Within Boltzmann transport at a constant relaxation time (r2SCAN's bands fitted to HSE06's, with spin-orbit coupling), CuAu3Ga2Al2Te8 (P-4) (temperature: 600, bands: hse06, doping: 19) is found to have a thermoelectric power from the band structure alone for 10¹⁹ electrons/cm³ at 600 K of -118 μV/K, an electron conductivity effective mass at 600 K and a carrier concentration of 10¹⁹ cm⁻³ of 0.12 m_e, a Nv*K* (n-type, 10¹⁹ cm⁻³, 600 K) of 0.8, a power factor S²σ at optimal electron doping at 600 K for a relaxation time of 10 fs of 3.4 μW/(cm K²), a peak thermoelectric power factor (PF) for electrons along the most favorable axis at 600 K with a constant relaxation time of 10 fs of 3.4 μW/(cm K²) and a thermoelectric power factor (PF) anisotropy ratio, best/worst axis, with electron doping optimized for the best axis (T = 600 K) of 1.0.